r2SCAN predicts that HfPdAl [P-62m] has a reflectance at a wavelength of 450 nm of 55 %, a reflectance at a wavelength of 550 nm of 59 %, a reflectance at a wavelength of 633 nm of 55 % and a reflectance at a wavelength of 650 nm of 56 %. r2SCAN gives TaSrGe3 [P6_3/mmc] an intraband plasma frequency of 3.26 eV, a r.m.s. Fermi speed of 6.10 ×10⁵ m/s, a resistivity–mean free path product (ρλ) of 29.6 ×10⁻¹⁶ Ω m², a minimum unscreened plasma frequency of 2.85 eV, a plasma frequency along the direction where it is highest of 3.45 eV and a figure of merit ρλ along the optimal transport axis of 27.6 ×10⁻¹⁶ Ω m². r²SCAN+rVV10 predicts that TlCu2PdCl8 [P-1] has a hole mass along an axis tilted 22° from [11−1] of 1.3 m_e, a hole mass along an axis tilted 15° from [111] of 2.2 m_e and a hole mass along an axis tilted 18° from [1−10] of 16 m_e. r2SCAN gives Mg3Zn2Ga2 [Immm] a Zn–Zn nearest-neighbor distance of 2.42 Å, a minimum Zn–Ga interatomic distance of 2.52 Å, a minimum Mg–Ga interatomic distance of 2.80 Å and a minimum Mg–Zn interatomic distance of 2.86 Å.